First-principles data

DFT-PBEsol predicts that CrFeGe (P-62m) has an atomic volume of 12.3 Å3/atom.

DFT-PBE gives NaSnP (P63mc) (+2% biaxial strain in the (10-10) plane) (remark: doubtful) a hole eff. mass (directional harmonic avg.) of 0.481 m_0.

DFT-PBE predicts that monoclinic Sn3SiGe4 (Cm, No. 8) (under biaxial strain of -1% in the (001) plane) has an E(ε) − E(0) of 1.845 meV atom⁻¹ and a direction-averaged in-plane stress σ_ip (positive for tension) of -0.969 GPa.

DFT (r2SCAN) gives hcp palladium (under biaxial strain of +2% in the (10-10) plane) a N(E) within ~0.2 eV of E_F of 1.998 states/eV per atom, a mean Fermi velocity ⟨v_F⟩ of 2.836 10⁵ m/s and a direction-averaged in-plane stress σ_ip (positive for tension) of 3.487 GPa.

EAM (force field) gives hexagonal NiCu (P-6m2, No. 187) an atomic volume of 11.5 Å3/atom.

DFT (LDA) predicts that tetragonal Cr2NbTiC2 (P4mm, No. 99) has a N(E) within ~0.2 eV of E_F of 0.429 states/eV per atom.

DFT (LDA) predicts that orthorhombic NbCr2N3 (Immm, No. 71) has a N(E) within ~0.2 eV of E_F of 0.476 states/eV per atom, a spin polarization around the Fermi energy of 8.85 % and a largest single-site spin moment (m_max) of 1.842 μB.

DFT-PBEsol predicts that a sheet of GeSb2SeTe3 (+1% uniaxial strain along a shortest lattice vector) has a mean nearest-neighbour distance of 2.911 Å, a separation of the outermost nuclei along the surface normal of 10.59 Å, a shortest Te–neighbor distance in the first coordination shell of 2.778 Å, a largest Te–ligand distance in the first coordination shell of 3.179 Å and a transverse in-plane strain ε_trans of -0.236 %.